Computed values

1. Ga2InP3 in Cmc2_1: PET-MAD-S 1.6 (machine-learned potential) heat of formation -0.45 eV per atom
2. AuBe2GaSe4 in I-42m: r²SCAN heat of formation -0.61 eV per atom
3. CuPSe in Pmn2_1: LDA (remark: doubtful: it includes the strain energy of another functional's geometry) heat of formation -0.02 eV per atom
4. Ba4MgCdBi4 in Cm: vdW-DF-cx (remark: doubtful: it includes the strain energy of another functional's geometry) heat of formation -0.89 eV per atom
5. CoPd3Si8 in Cmmm: PET-OMat-S (machine-learned potential) heat of formation -0.27 eV per atom
6. Ba2O8Re2Sr in R-3m: GGA-PBEsol (remark: not the ground state) heat of formation -2.08 eV per atom
7. LuO8Y3 in Cm: r²SCAN+D3(BJ)-ATM (remark: doubtful: it includes the strain energy of another functional's geometry) heat of formation -3.27 eV per atom
8. AlS6ScY2 in R3: LDA heat of formation -1.89 eV per atom
9. Au4In7Sb in P-43m: MS-PBEl heat of formation -0.28 eV per atom
10. Cd2HgSe3 in Cc: r²SCAN heat of formation -0.59 eV per atom
11. C2HfMo3N2 in P3m1: SCAN (remark: doubtful: it includes the strain energy of another functional's geometry) heat of formation -0.39 eV per atom
12. Cu5Ru in R32: GGA-PBEsol heat of formation 0.21 eV per atom
13. ordered Ti0.5Zr0.5S0.5Se1.5 in P3m1: rVV10 heat of formation -1.28 eV per atom
14. BiInS3 in Cmc21: PET-OMat-S+D3(BJ) (machine-learned potential) heat of formation -0.54 eV per atom
15. RuTi3 in Immm: r²SCAN+D3(BJ)+SOC heat of formation -0.45 eV per atom
16. AlKSi in P6_3/mmc: vdW-DF heat of formation -0.21 eV per atom